Simulation summary

Q: What does HSE06 give for chalcopyrite ZnSiAs2 (I-42d)?
A: The calculated VBM–CBM gap is 1.77 eV.
Experimentally, it has a band gap of 1.7 eV (chalcopyrite, 300 K, direct).

Q: What does HSE06 give for rhombohedral BiInO3 (bismuth indate) (R3c, #161)?
A: The calculated lowest direct bandgap is 4.44 eV.

Task: estimate the RPBE result for the (111) surface of Ta2TcB2 (Cmmm).
Answer: ΔE_ads of undissociated N2 at the RPBE level -0.61 eV

Task: estimate the r2SCAN result for cubic dititanium carbide.
Answer: weighted surface energy of the Wulff shape 2.19 J/m2, Wulff area fraction of the main facet family 69 %, flatness of the Wulff construction 1, elongation of the equilibrium crystal habit 1, equilibrium morphology sphericity 0.90 and formation energy at a particle size of 5 nm -0.504 eV per atom

Q: What does r²SCAN+rVV10 give for monoclinic SbP8 (C2/m, #12)?
A: The crystallographic density D_x is 3.19 g/cm³, the energy above the convex hull of competing phases is 35 meV per atom, the cohesive energy per atom is 3.43 eV per atom and the total DOS at the Fermi energy is 0.12 per eV per atom.

Task: estimate the r2SCAN result for orthorhombic ordered Co3Ge0.4Si0.6 (Immm, #71).
Answer: calculated VBM–CBM gap 0.00 eV

Q: What does r²SCAN+rVV10 give for monoclinic AlNbTe2Br5 (C2/m, #12)?
A: The magnetization M is 0.00 μB/atom.

Q: What does r2SCAN give for rhombohedral Gd3LuTi4O14 (R-3m, #166)?
A: The calculated VBM–CBM gap is 3.17 eV.

Q: What does r2SCAN give for Ba2CdS2F2 (P42/nmc)?
A: The calculated lowest direct bandgap is 2.86 eV.

Task: estimate the r²SCAN+rVV10 result for cinnabar-type mercury selenide.
Answer: magnetization M 0.00 μB/atom

Q: What does r²SCAN+rVV10 give for monoclinic NaCaSbTe3 (Cm, #8)?
A: The crystallographic density D_x is 4.93 g/cm³, the energy above the convex hull of competing phases is 26 meV per atom and the cohesive energy per atom is 3.25 eV per atom.

Q: What does r²SCAN+rVV10 give for the (001) facet of tetragonal Na5Bi4S9 (I4/mmm, #139)?
A: The specific surface energy is 0.36 J/m2.

Q: What does a hydrogen-like model (on r²SCAN+rVV10's band mass) give for As vacancy in Li3Mg3SbAs2 (Imm2) (remark: a hydrogen-like estimate)?
A: The donor level below the CBM (HSE06) is 0.03 eV.

Task: estimate the r2SCAN result for the (101) surface of Ti8TaW11N20 (Pm).
Answer: specific surface energy 2.65 J/m2

Task: estimate the HSE06 result for B4SbAs3 (Pmn21).
Answer: mean atomic volume 14.6 A^3/atom

Q: What does r2SCAN give for tetragonal KPt4Si4 (I422, #97)?
A: The mean atomic volume is 18.4 A^3/atom.